First-principles data

NO adsorbed on Ru(10-11), lateral cell area: 0.93 nm² by rev-vdW-DF2 (remark: a forced packing, past saturation) -> electron work function at a surface coverage of 16.2 nm⁻² 6.28 eV, mean net charge per adsorbate from Bader analysis, coverage 16.2 per nm² -0.38 e
Ir [Fm-3m], free-standing 3.11 nm thick (111) film, 14 atomic layers, with 7.8 H atoms/nm² adsorbed in an ordered layer on the top face by PBEsol on rescaled r2SCAN geometries (remark: this method missed its lab check on elements' work functions) -> average work function of the top and bottom surfaces 5.54 eV